Calculated properties

formula	space group	case	method	result
Hg2Zn3S4Se	R3m	-	DFT (r2SCAN)	formation enthalpy -0.6 eV/atom
GaAl3N4	C2/m	at 4 GPa	DFT (r2SCAN)	longest Ga bond length in the first coordination shell 2.068 Å; relative volume change -1.431 %
InGa2N2As	P3m1	at 10 GPa	PET-OMat-S (machine-learned potential)	V/N 15 A^3/atom
Al2Ga2N2PAs	Fmm2	-	DFT-PBEsol	theoretical E_g 0.0 eV